Calculated properties

Ba-Mg-Au compound BaMg₆Au₄ [No. 187]; r²SCAN (remark: metallic, and in good metals electrons carry most of the heat); bulk modulus divided by modulus of rigidity 2.77; speed of sound (longitudinal) 3.51 km/s; vt 1.73 km/s; vm 1.94 km/s; Debye characteristic temperature 208 K; minimum lattice thermal conductivity 0.50 W/mK
Sr₂OSe [No. 129]; r²SCAN+rVV10 shifted to the HSE06 gap; long-wavelength index of refraction 2.06; ion-clamped dielectric constant 4.25; refractive index at 589 nm 2.14; static electronic birefringence 0.044; birefringence at 589 nm 0.058; Abbe no. 18
Co6OF11 [Amm2]; r²SCAN+U; formation energy from the elements -2.23 eV per atom
Ag-Au-Zn compound AgAu₂Zn₂ [No. 12]; r²SCAN; unscreened Drude plasma frequency ħω_p 8.23 eV; lowest principal unscreened plasma frequency 7.26 eV; plasmonic figure of merit −ε′/ε″ at 633 nm 1.6; solar absorptance of an opaque sample 20 %; daylight transmission at 10 nm thickness 32 %; hyperbolic bandwidth 0.00 eV
Cr-Fe compound CrFe₃ [No. 65]; r²SCAN; zz component of the Cr electric-field-gradient tensor in its principal axis system -0.78 ×10²¹ V/m²; electric field gradient asymmetry η at the chromium nucleus 0.34; Cr quadrupolar coupling magnitude 2.84 MHz; highest zero-field quadrupole resonance frequency of the Cr nuclei 1.45 MHz
NaBaTbBr₆ (sodium barium terbium bromide) [No. 163]; r²SCAN+rVV10; energy spacing of the two uppermost valence bands 0.00 eV
La₂H₂ICl₃ [No. 156]; r²SCAN shifted to the HSE06 gap+SOC; ordinary index no at 589 nm (E ⊥ c) 2.10; refractive index for 589 nm light polarised parallel to the c-axis 1.99
ordered Zr₀.₅Ti₀.₅Rh [No. 63]; r²SCAN; computed band gap 0.00 eV
C15H17N5O [P-1]; r²SCAN+rVV10; effective hole mass at 11 degrees from the direction perpendicular to the a–c plane 6.1 m_0; hole effective mass at 6 degrees from the crystallographic a direction 13 m_0; mh at 13° to the (001) plane normal 30 m_0
Y-Au-Zn-Ga compound YAu₂ZnGa₂ [No. 164]; r²SCAN; DOS(EF) (with SOC) 0.42 per eV per atom
K2LiVO4 [C2/m]; HSE06; computed band gap 5.65 eV
CoGe₂ (cobalt germanide) [No. 64]; r²SCAN; elastic tensor component C11 251 GPa; elastic tensor component C12 91.4 GPa; elastic tensor component C13 90.5 GPa; elastic tensor component C22 260 GPa; elastic tensor component C23 86.7 GPa; elastic tensor component C33 261 GPa
La-Ag-Au compound LaAg₃Au [No. 11]; r²SCAN (remark: metallic, and in good metals electrons carry most of the heat); bulk modulus divided by modulus of rigidity 4.99; speed of sound (longitudinal) 3.23 km/s; vt 1.28 km/s; vm 1.45 km/s; Debye characteristic temperature 156 K; minimum lattice thermal conductivity 0.42 W/mK
K₂ZnNiF₆ (potassium zinc nickel fluoride) [No. 225]; r²SCAN+U; average Bader volume of K 17.4 Å3; average Bader volume of Zn 8.2 Å3; average Bader volume of Ni 8.5 Å3; average Bader volume of F 13.2 Å3
LiFeSiO₄ [No. 7]; r²SCAN+U; average Bader volume of Li 3.1 Å3; average Bader volume of Fe 9.7 Å3; average Bader volume of Si 2.8 Å3; average Bader volume of O 16.9 Å3
KGaZrBr₆ (potassium gallium zirconium bromide) [No. 163]; r²SCAN+rVV10; conduction-band effective mass 11.00 m_0
LiY2MoO6 [P21/c]; r²SCAN+U; hole effective mass mh* at 10° from the (100) normal 9.5 m_0; effective hole mass parallel to b 18 m_0; hole effective mass at 10° from the c axis 32 m_0
CoRuP (cobalt ruthenium phosphide) [No. 129]; r²SCAN; average volume per atom 11.8 Å³/atom
PdCu3Ga8 [Pm-3m]; r²SCAN; interband contribution to ε2 at 3 eV 11; interband contribution to ε2 at 5 eV 4.1
CsAsTeO₆ [No. 149]; r²SCAN; average volume per atom 16.8 Å³/atom
Sc₄Pd₃Ge (scandium palladium germanide) [No. 166]; r²SCAN; Ge 4p PDOS per atom integrated over occupied states 3.4; centroid of the occupied Ge 4p PDOS (EF = 0) -2.99 eV
ScHf₂Zr₃N₆ (scandium hafnium zirconium nitride) [No. 12]; r²SCAN; shear modulus G 167 GPa; Young's modulus of elasticity 413 GPa; Poisson's coefficient ν 0.24; density 8.93 g cm⁻³; bulk modulus −V(∂P/∂V) 261 GPa; universal anisotropy factor AU 0.24
Sr-Pt-Zn compound Sr₂PtZn₆ [No. 164]; r²SCAN; DOS(EF) (with SOC) 0.38 per eV per atom
Pd-Zn-Al compound PdZn₂Al [No. 123]; r²SCAN; R(450 nm) 60 %; R(550 nm) 67 %; R(633 nm) 69 %; R(650 nm) 69 %